Ni2In-type AlZr2, dilute solid solution of molybdenum; DFT (r2SCAN) (remark: it replaces Zr; with a chemical potential of -0.03 eV for the replaced atom); heat of solution from its element 0.59 eV
Ir3Fe [#221], dilute solid solution of aluminum; DFT (r2SCAN) (remark: it replaces Fe; with a chemical potential of -0.37 eV for the replaced atom); heat of solution from its element -1.56 eV
L10 MnGa [P4/mmm], dilute Ru solute; DFT (r2SCAN) (remark: it replaces Mn; with a chemical potential of -0.4 eV for the replaced atom); heat of solution from its element -0.44 eV
Au2SrSi2 [#139], dilute solid solution of cobalt; DFT (r2SCAN) (remark: it replaces Au; with a chemical potential of -0.38 eV for the replaced atom); heat of solution from its element 0.16 eV
Mn2Co2Al7 [C2/m], dilute Ag solute; DFT (r2SCAN) (remark: it replaces Co; with a chemical potential of -1.03 eV for the replaced atom); heat of solution from its element 0.01 eV
Al5Rh2 [#194], dilute solid solution of scandium; DFT (r2SCAN) (remark: it replaces Al; with a chemical potential of -0.3 eV for the replaced atom); heat of solution from its element -0.44 eV
Sn4Ni3 [#12], dilute solid solution of cobalt; DFT (r2SCAN) (remark: it replaces Ni; with a chemical potential of -0.42 eV for the replaced atom); heat of solution from its element 0.24 eV
L12 Pt3Fe, dilute solid solution of manganese; DFT (r2SCAN) (remark: it replaces Fe; with a chemical potential of -0.96 eV for the replaced atom); heat of solution from its element -1.82 eV